{"formula": "KGdTe4", "sg": "P4/nbm", "case": "(100) surface, 13.5 Å film", "xc": "r²SCAN", "specific surface energy [J/m2]": 0.40}
{"formula": "Ga2Zn5La", "sg": "#71", "xc": "MACE-MPA-0 (machine-learned potential)", "lowest zone-centre optic mode frequency (negative when imaginary) [cm^-1]": 20.64}
{"formula": "OsV", "sg": "#221", "xc": "LDA", "electronic density of states near the Fermi level (within about 0.4 eV) [states/eV per atom]": 1.239}
{"formula": "Be4Sn4P4Bi3Sb", "sg": "#1", "xc": "AM05", "electronic density of states near the Fermi level (within about 0.4 eV) [states/eV per atom]": 0.063}
{"formula": "Ru4NbY3", "sg": "#123", "case": "neutral yttrium vacancy (14-fold site), 32-atom cell", "xc": "HSEsol", "electronic density of states near the Fermi level (within about 0.4 eV) [states/eV per atom]": 0.416}
{"formula": "Ag4Ti3", "sg": "#139", "case": "neutral silver vacancy (next to 9 Ag and 5 Ti), 35-atom cell, Ag-rich", "xc": "PET-OMat-S (machine-learned potential)", "formation energy E_f [eV]": 1.10}
{"formula": "zircon-type VHoO4(100)", "case": "7.1 Å film", "xc": "TASK", "largest atomic spin magnetic moment [μB]": 3.875}
{"formula": "Rb2TeCl2Br4", "sg": "I4/m", "case": "(101) surface, 18.3 Å film", "xc": "LDA", "remark": "doubtful: it includes the strain energy of another functional's geometry", "specific surface energy [J/m2]": 0.08}
{"formula": "Co9ThSi2", "sg": "#141", "case": "neutral cobalt vacancy (10-fold site), 24-atom cell", "xc": "GGA-PBEsol", "electronic density of states near the Fermi level (within about 0.4 eV) [states/eV per atom]": 1.257, "spin polarization around the Fermi energy [%]": -37.86, "total spin magnetic moment of the cell [μB]": 14.55, "largest atomic spin magnetic moment [μB]": 1.207}
{"formula": "NbTa5Li2O16", "sg": "#7", "xc": "r²SCAN", "mean high-frequency relative permittivity": 4.768, "isotropically averaged refractive index n(λ → ∞)": 2.183}
{"formula": "NiTbSb2(100)", "sg": "#129", "case": "8.6 Å film", "xc": "GGA-PBEsol", "specific surface energy [J/m2]": 1.05}
{"formula": "CoSnGe", "sg": "#216", "case": "lead-on-germanium substitution, 1 in 8", "xc": "HISS", "electronic density of states near the Fermi level (within about 0.4 eV) [states/eV per atom]": 0.356}
{"formula": "KHS", "sg": "Cmcm", "case": "As substituting for S, 1 in 8", "xc": "LDA", "total spin magnetic moment of the cell [μB]": 1, "largest atomic spin magnetic moment [μB]": 0.681}
{"formula": "Al3Au4", "sg": "#139", "case": "neutral carbon interstitial defect, 35-atom cell", "xc": "GAM", "electronic density of states near the Fermi level (within about 0.4 eV) [states/eV per atom]": 0.257}
{"formula": "LaRuCo2", "sg": "R3m", "case": "Ca substituting for La, 1 in 8", "xc": "GGA-PBEsol", "substitutional energy [eV]": 0.79}
{"formula": "Ir3Ti4", "sg": "#176", "xc": "GGA-PBEsol", "C33 [GPa]": 354.2, "C44 [GPa]": 64.01, "VRH Poisson's ratio": 0.338, "v_L (polycrystal) [km s⁻¹]": 4.944, "speed of sound (shear waves, polycrystal) [km s⁻¹]": 2.444, "Debye temperature Θ_D from the average sound velocity [K]": 329.9}
{"formula": "Ni2V3", "sg": "#139", "xc": "GGA-PBEsol", "E_form [eV per atom]": -0.17}
{"formula": "SrHfP2", "sg": "R3m", "case": "(11-20) surface, 11.5 Å film", "xc": "HISS", "ionisation energy [eV]": 3.77}
{"formula": "L12 InAg3", "case": "yttrium-on-silver substitution, 1 in 24", "xc": "r²SCAN", "electronic density of states near the Fermi level (within about 0.4 eV) [states/eV per atom]": 0.319}
{"formula": "Ga2Mn2Si", "case": "(0001)-cut slab, about 10 Å thick (on the ordered crystal's own axes), with Pb for the outermost Ga", "xc": "vdW-DF-cx", "electronic density of states near the Fermi level (within about 0.2 eV) [states/eV per atom]": 0.554, "spin polarization around the Fermi energy [%]": -0.81, "largest atomic spin magnetic moment [μB]": 1.980}
{"formula": "Pd4Pt5Ru(110)", "sg": "#123", "case": "3.9 Å film", "xc": "r²SCAN", "WF [eV]": 5.42}
{"formula": "GeSi7", "sg": "#166", "case": "antimony-on-silicon substitution (next to 6 Si), 1 in 28", "xc": "BLYP", "remark": "doubtful: it includes the strain energy of another functional's geometry", "substitutional energy [eV]": 0.17}
{"formula": "Al4GaAsSb4", "sg": "#44", "xc": "r²SCAN", "average electron effective mass [m0]": 0.13}
{"formula": "CoLaN3(010)", "sg": "#12", "case": "4.0 Å film", "xc": "HSE", "ionisation energy [eV]": 3.70}